Simulation summary

- Ta2CS (R-3m, No. 166): DFT (PBE) DOS within ~0.2 eV of EF 0.326 states/eV per atom, Fermi velocity averaged over the Fermi surface 5.675 10⁵ m/s, modulus of rigidity (Hill average) 96.76 GPa, Young's modulus E in the Hill approximation 250.9 GPa, C11 339.2 GPa, C12 92.94 GPa
- AlMo2 (Fm-3m, No. 225): DFT-LDA DOS within ~0.2 eV of EF 1.196 states/eV per atom, Fermi velocity averaged over the Fermi surface 3.518 10⁵ m/s
- Si2CGe (P3m1): LAK DOS within ~0.2 eV of EF 0.123 states/eV per atom
- ordered Sn0.5Si1.5GeC (Pm, No. 6): r2SCAN meta-GGA DOS within ~0.2 eV of EF 0.235 states/eV per atom